[HSE06] rutile (TiO₂), Tc(Ti), net spin 2 μB at charge +1 and 3 μB at charge 0 (remark: depends on the cell's size; the host also self-traps holes; such barriers missed their lab check, and real ones can be far lower): Marcus barrier height for hole trapping at the defect with charge 0 = 0.07 eV
[HISS] interstitial H in amorphous In-Sn-Zn-O with an In:Sn:Zn atomic ratio of 1:1:1, 150-atom sample no. 2, Fermi level at the conduction band minimum, against ½H2 (remark: a learned potential made the glass; not checked against measurements; includes a lasting rearrangement of the glass): lowest formation energy over all sites for a hydroxyl next to two trapped electrons at charge -1 = -0.43 eV
[r2SCAN on HSE06 geometries] 4H-SiC, Be(Si), 4H polytype, charge -1, spin 1/2, on the hexagonal site of Si, about Cs symmetry, nucleus: C with 3 Si at 1.85 to 1.86 Å, with the most spin: atomic spin population (Voronoi partitioning) = 0.551 electrons
[ωB97M-V/SMD//B3LYP-D4] second intermediate in the aqueous oxidation of the Al-As bond of AlCl₂(H₂O)-AsH₂ (a cluster model of AlAs) by H₂O₂, 3 further explicit waters, etchant at 1 mol/L, multistep oxidation; at this point: with the bond whole and a new group other than water on the metal: Wiberg bond order between the central Al and the leaving As = 0.42, central Al atomic charge (IAO) = 1.08 e, IAO charge on the leaving As = 0.28 e
[r2SCAN] wurtzite AlN [No. 186], S(N)–Sc(Al) pair, charge +1 (remark: such values missed their lab check, which had only other elements): average change in aluminum 2p binding energy from its perfect-crystal value for 3 atoms 2.8 Å from the defect center (initial-state approximation) = 0.71 eV, average change in aluminum 2p binding energy from its perfect-crystal value for 3 atoms 3.7 Å from the defect center (initial-state approximation) = 0.46 eV, initial-state Al 2p core-level binding energy shift relative to the pristine crystal for an atom 4.3 Å from the defect center = 0.66 eV, initial-state Al 2p core-level binding energy shift relative to the pristine crystal for an atom 5.6 Å from the defect center = 0.74 eV
[r2SCAN+rVV10] hydroxylated α-cristobalite SiO₂(101) (single silanols, 4.9 OH/nm²), reaction O-H* + BCl3 + MeNH2 → O-BCl2* + MeNH2·HCl (first ligand exchange), 1.63 nm² cell (remark: the saddle covers only a later part of the step): transition-state shift in the cell's outward dipole with respect to the surface before the reaction step = -0.02 e Å
[PBEsol ΔSCF on HSE06 geometries] orthorhombic Hf0.5Zr0.5O2(100) on amorphous SiO2, Zr atom (bonded to 1 N at 2.02 Å and 7 O at 2.12 to 2.54 Å; bonded to the added N; 1.4 Å into the orthorhombic Hf0.5Zr0.5O2 from the interface) at an O vacancy with added N (charge +1; 0.6 Å into the orthorhombic Hf0.5Zr0.5O2 from the interface) in a stack (remark: atoms' shifts narrowly missed their lab check; one small model of the interface; the alloy is an ordered stand-in; includes a wider rearrangement of the stack): zirconium 3d binding-energy shift relative to the mean line inside defect-free orthorhombic Hf₀.₅Zr₀.₅O₂ = -0.27 eV, initial-state part of the Zr 3d CLS referenced to the defect-free o-Hf₀.₅Zr₀.₅O₂ mean line = -0.24 eV, final-state contribution to the Zr 3d core-level shift relative to the average line inside defect-free orthorhombic Hf₀.₅Zr₀.₅O₂ = -0.03 eV
[PBE0-D3(BJ) on r2SCAN+rVV10 geometries] a-GeSe, reaction Ge-Ge + H2S → Ge-SH + H-Ge of one molecule with one Ge-Ge bond, at one 2.59 Å bond picked for a low transition state, with the attacked Ge bonded to 3 Se and 1 Ge, and the leaving Ge to 2 Se and 2 Ge at angles of 95°, 100° and 168° to the bond (remark: barely checked against measurements; a learned potential made the glass; other bonds change too; probably about 0.2 eV too low, to judge by coupled cluster on molecules; a higher saddle may lie on the way): transition state energy ETS (referenced to the free gas and pristine glass) = 0.91 eV, barrier height from the molecule's lowest-energy configuration adjacent to the bond = 0.96 eV
[HSE06 on r2SCAN geometries] amorphous InZnO_x (In/Zn = 1/3), O atom (bonded to 1 In and 3 Zn at 1.97 to 2.20 Å), defect-free, quenched sample 6 (remark: such values missed their lab check; a learned potential made the glass): nuclear quadrupole coupling constant C_Q of ¹⁷O = -2.61 MHz
[r2SCAN] Ge interstitial in a-Ru₃₇Ta₃₇N₂₆, relaxed from the largest voids, mean over sites (remark: a learned potential made the glass): net atomic charge of Ge at its resting site from Bader analysis = -0.45 e, atomic volume of Ge at its relaxed site from Bader analysis = 17.0 Å^3, local magnetic moment of Ge in the relaxed position = 0 μB, nearest-neighbor distance of Ge in the relaxed structure = 2.46 Å
[harmonic transition-state theory on optB88-vdW//rev-vdW-DF2] dissociation of adsorbed SiH₂I₂ into adsorbed SiHI₂ and H on Cl-covered, Si-terminated tetragonal WSi₂(112) (8.0 Cl nm⁻²), 1.24 nm² cell (remark: the same calculation in rev-vdW-DF2 missed its lab check on clean surfaces' barriers; the layer has a lower arrangement that the search missed; the surface itself rearranges; counts from the reactant's rearranged layer; the top may be too high, as its layer is in a higher form than the reactant's; may include a further rebuilding of the surface; no saddle was found on the path): decadic logarithm of the reactive sticking coefficient at 300 °C in the absence of blocking by the layer = -10.1
[RPBE//rev-vdW-DF2] step CH₃CH₂I* → CH₃CHI* + H* on p-cymene-precovered Ru(0001) (0.6 p-cymene/nm²), 1.59 nm² cell, cymene: p-cymene (remark: only an estimate, as no saddle converged; further bonds break past the saddle; the top lies below the separated reactants or products): activation energy from the adsorbed reactant = 0.72 eV, reverse reaction barrier with respect to separately adsorbed products = -1.05 eV
[PBEsol] otherwise hydrogen-saturated 2×1 silicon (001) surface, band of the Si-Si stretch of SiH3 bonded to Si (mixed with the motion of the slab's own bonds; one mode per cell) at the reacting site after the step SiH3CH3(g) → SiH3* + CH3* (at the two atoms of one dimer (bare Si and bare Si)), 2.4 nm² cell (remark: the product may have lower forms): harm. freq. = 457 cm^-1
[PBEsol ΔSCF on r2SCAN+rVV10 geometries] hydroxylated α-Al₂O₃(0001) surface with 15.3 bridging OH groups per nm², C atom (bonded to 3 H and N; one of 6 alike) of intact adsorbed Ta(NtBu)(NMe2)3, coverage 0.73 per nm² (remark: not checked against measurements): core-level C 1s binding-energy shift (relative to C bonded to 3 H and N in gaseous Ta(NtBu)(NMe2)3, a mean over 6 such atoms) = -1.23 eV
[ωB97M-V/C-PCM//B3LYP-D4 with no outer waters] aqueous complexation reaction [Ce(H₂O)₈]³⁺ + C₂H₄NO₂⁻ = [Ce(C₂H₄NO₂)(H₂O)₆]²⁺ + 2 H₂O, ligand, in any protonation state: acetohydroxamate (remark: the same calculation in ωB97M-V/SMD missed its lab check): log10 of the stability constant at 25 °C = 25.4
[r2SCAN molecular dynamics] unsupported monolayer h-BN, one impact of a neutral 25 eV Ar atom, incident along the normal, aimed at a point 0.1 Å from the highest B atom, on a line that passes 0.10 Å from B at the top and 1.38 Å from N at the top, slab at 0 K, depths below the host's highest atom, negative above it (remark: one trajectory, not a mean): projectile nearest-neighbour distance after 1.2 fs = 3.47 Å, projectile nearest-neighbour distance after 7.1 fs = 2.82 Å, projectile nearest-neighbour distance after 13 fs = 2.19 Å, projectile nearest-neighbour distance after 19.1 fs = 1.62 Å, projectile nearest-neighbour distance after 24.4 fs = 1.39 Å, projectile nearest-neighbour distance after 32.8 fs = 1.89 Å